DFT results

At the PBEsol on rescaled r²SCAN geometries (VASP) level, Al substituting for Sc at the (111) coherent twin boundary in cubic Al3Sc (space group Pm-3m) (reflection twin, referenced to its site in the bulk) (remark: not checked against measurements) shows an E_seg (0.0 Å from the fault midplane, coordinated by 12 Al) of -0.118 eV and an E_seg (2.3 Å from the fault midplane, coordinated by 12 Al) of -0.169 eV. At the HSE06 on r²SCAN geometries (VASP) level, interstitial Pt at the extrinsic stacking fault on (111) in Si (space group Fd-3m) (charge 0, relative to its lowest site in the bulk) (remark: not checked against measurements) shows an E_seg (1.7 Å from the fault midplane, coordinated by 6 Si) of -0.188 eV. According to HSE06 on r²SCAN geometries (VASP), tin replacing silicon at the intrinsic stacking fault on the (111) plane in cubic SiC (space group F-43m) (charge state 0, relative to its bulk site) (remark: not checked against measurements) has a segregation energy in a hexagonally stacked layer 0.3 Å from the fault centre towards the cation face of -0.044 eV and a site energy at 2.2 Å from the fault center toward the anion face (hexagonal stacking) of -0.040 eV. At the r²SCAN (VASP) level, P_As at the ESF on the (111) plane in cubic GaAs (space group F-43m) (charge state 0, relative to its bulk site) (remark: not checked against measurements) shows an E_site at d = 1.2 Å from the fault center (cation-face side, cubic layer) of -0.001 eV, a site energy at 2.0 Å from the fault center toward the anion face (hexagonal stacking) of 0.008 eV, a segregation energy in a hexagonally stacked layer 4.5 Å from the fault centre towards the cation face of 0.008 eV, a relative energy of the site in a cubic-stacked layer 5.3 Å from the fault centre towards the anion-terminated face of 0.000 eV and a relative energy of the site in a cubic-stacked layer 8.6 Å from the fault centre towards the anion-terminated face of 0.000 eV. According to PBEsol on rescaled r²SCAN geometries (VASP), P substituting for Ge at the (111) coherent twin boundary in cubic Ge (space group Fd-3m) (defect charge 0, associated carrier present (high-doping regime), vs. its site in the bulk) (remark: not checked against measurements) has a site energy ΔE in a hexagonal (ABA) stacking environment, 1.2 Å from the central plane of the planar defect of -0.029 eV and a site energy ΔE in a cubic (ABC) stacking environment, 2.1 Å from the central plane of the planar defect of -0.029 eV. According to r²SCAN (VASP), Ge on P's site at the coherent twin boundary on (111) in InP (space group F-43m) (a rotation twin, charge -1, relative to its site in the bulk on the polar fault's lower-energy side) (remark: not checked against measurements; uncertain by about 0.005 eV from the potential step across the fault) has a segregation energy in a hexagonally stacked layer 1.3 Å from the fault centre towards the cation face of 0.020 eV, a relative energy of the site in a cubic-stacked layer 2.1 Å from the fault centre towards the anion-terminated face of 0.008 eV, an E_site at d = 4.7 Å from the fault center (cation-face side, cubic layer) of 0.015 eV and a relative energy of the site in a cubic-stacked layer 5.6 Å from the fault centre towards the anion-terminated face of 0.000 eV. According to HSE06 on r²SCAN geometries (VASP), Ti substituting for Ga at the (110) antiphase boundary in cubic GaP (space group F-43m) (after lateral translation from the ideal structure, q = +1, ΔE = E(defect at fault) − E(defect in bulk)) (remark: not checked against measurements) has a site energy ΔE with a coordination shell of 3 P and 1 Ga, 0.9 Å from the central plane of the planar defect of 0.545 eV and an E_seg (2.9 Å from the fault midplane, coordinated by 4 P) of -0.061 eV. According to r²SCAN (VASP), Ge substituting for P at the (111) coherent twin boundary in cubic BP (space group F-43m) (polar rotation twin boundary, defect charge -1, with respect to the same defect in the bulk on the lower-energy side) (remark: not checked against measurements; uncertain by about 0.005 eV from the potential step across the fault) has a segregation energy in a hexagonally stacked layer 1.0 Å from the fault centre towards the cation face of -0.084 eV, a relative energy of the site in a cubic-stacked layer 1.6 Å from the fault centre towards the anion-terminated face of 0.016 eV, an E_site at d = 3.6 Å from the fault center (cation-face side, cubic layer) of -0.003 eV, a relative energy of the site in a cubic-stacked layer 4.3 Å from the fault centre towards the anion-terminated face of 0.047 eV and a relative energy of the site in a cubic-stacked layer 6.9 Å from the fault centre towards the anion-terminated face of 0.046 eV. At the PBEsol on rescaled r²SCAN geometries (VASP) level, interstitial F at the intrinsic stacking fault on (111) in Al (space group Fm-3m) (relative to its lowest site in the bulk) (remark: not checked against measurements) shows an E_seg (2.9 Å from the fault midplane, coordinated by 4 Al) of -0.013 eV. According to RPBE on rescaled r²SCAN geometries (VASP), rhenium replacing ruthenium at the intrinsic stacking fault on the (111) plane in cubic Ru (space group Fm-3m) (vs. its position in the bulk host) (remark: not checked against measurements) has a site energy ΔE in a hexagonal (ABA) stacking environment, 1.1 Å from the central plane of the planar defect of -0.046 eV and a site energy ΔE in a cubic (ABC) stacking environment, 3.2 Å from the central plane of the planar defect of 0.006 eV. According to r²SCAN (VASP), Ag substituting for Au at the (111) coherent twin boundary in cubic Au (space group Fm-3m) (vs. its position in the bulk host) (remark: not checked against measurements) has a site energy ΔE in a hexagonal (ABA) stacking environment, 0.0 Å from the central plane of the planar defect of 0.002 eV, a site energy ΔE in a cubic (ABC) stacking environment, 2.4 Å from the central plane of the planar defect of 0.000 eV and a site energy ΔE in a cubic (ABC) stacking environment, 4.8 Å from the central plane of the planar defect of 0.000 eV. According to PBEsol on rescaled r²SCAN geometries (VASP), sulfur replacing silver at the intrinsic stacking fault on the (111) plane in cubic Ag (space group Fm-3m) (vs. its position in the bulk host) (remark: not checked against measurements) has a site energy ΔE in a hexagonal (ABA) stacking environment, 1.2 Å from the central plane of the planar defect of -0.079 eV and a site energy ΔE in a cubic (ABC) stacking environment, 3.6 Å from the central plane of the planar defect of -0.040 eV. At the r²SCAN (VASP) level, Ge on As's site at the coherent twin boundary on (111) in BAs (space group F-43m) (a rotation twin, charge -1, relative to its site in the bulk on the polar fault's lower-energy side) (remark: not checked against measurements; uncertain by about 0.005 eV from the potential step across the fault) shows a segregation energy in a hexagonally stacked layer 1.1 Å from the fault centre towards the cation face of -0.013 eV, a relative energy of the site in a cubic-stacked layer 1.7 Å from the fault centre towards the anion-terminated face of 0.024 eV, an E_site at d = 3.8 Å from the fault center (cation-face side, cubic layer) of -0.003 eV, a relative energy of the site in a cubic-stacked layer 4.5 Å from the fault centre towards the anion-terminated face of 0.030 eV and an E_site at d = 6.6 Å from the fault center (cation-face side, cubic layer) of -0.001 eV. According to DFT-PBEsol, the solute element Ag at the (111)-oriented free surface of cubic Ni (space group Fm-3m) (unreconstructed stepped (332) slab, type-B close-packed step edge with a triangular microfacet, terraces 11.3 Å across, 7.3 Å of step per Ag impurity, with Ag on an outermost-layer Ni site at the centre of the terrace taken as zero) (remark: not checked against measurements) has a site energy of the solute embedded in the step edge in place of one nickel atom of -0.38 eV, a site energy for substitution of a top-layer Ni atom at the foot of the step of 0.70 eV, a site energy as a step-attached adatom (extra Ni atom referenced to the bulk) of -0.28 eV and a site energy of the solute adsorbed on the terrace, with a bulk reservoir for the extra nickel atom of 0.28 eV. According to HSE06 on r²SCAN geometries (VASP), Ge on As's site at the intrinsic stacking fault on (111) in InAs (space group F-43m) (charge -1, relative to its site in the bulk on the polar fault's lower-energy side) (remark: not checked against measurements; uncertain by about 0.005 eV from the potential step across the fault) has a site energy at 0.4 Å from the fault center toward the anion face (hexagonal stacking) of 0.029 eV, a segregation energy in a hexagonally stacked layer 3.1 Å from the fault centre towards the cation face of 0.036 eV and a relative energy of the site in a cubic-stacked layer 4.0 Å from the fault centre towards the anion-terminated face of 0.007 eV. According to r²SCAN (VASP), N substituting for Sb at the (110) antiphase boundary in cubic GaSb (space group F-43m) (charge state 0, relative to its bulk site) (remark: not checked against measurements) has a site energy ΔE with a coordination shell of 3 Ga and 1 Sb, 1.2 Å from the central plane of the planar defect of 0.327 eV, an E_seg (3.2 Å from the fault midplane, coordinated by 4 Ga) of -0.065 eV and an E_seg (5.4 Å from the fault midplane, coordinated by 4 Ga) of -0.005 eV. At the HSE06 on r²SCAN geometries (VASP) level, calcium replacing aluminum at the intrinsic stacking fault on the (111) plane in cubic AlP (space group F-43m) (charge q = -1, vs. the same site in the bulk on the polar fault's lower-energy side) (remark: not checked against measurements; uncertain by about 0.005 eV from the potential step across the fault) shows a segregation energy in a hexagonally stacked layer 0.4 Å from the fault centre towards the cation face of -0.130 eV and a site energy at 2.8 Å from the fault center toward the anion face (hexagonal stacking) of -0.040 eV. At the HSE06 on r²SCAN geometries (VASP) level, germanium replacing antimony at the intrinsic stacking fault on the (111) plane in cubic InSb (space group F-43m) (charge q = -1, vs. the same site in the bulk on the polar fault's lower-energy side) (remark: not checked against measurements; uncertain by about 0.005 eV from the potential step across the fault) shows a site energy at 0.5 Å from the fault center toward the anion face (hexagonal stacking) of 0.033 eV, a segregation energy in a hexagonally stacked layer 3.3 Å from the fault centre towards the cation face of 0.021 eV and a relative energy of the site in a cubic-stacked layer 4.3 Å from the fault centre towards the anion-terminated face of 0.009 eV.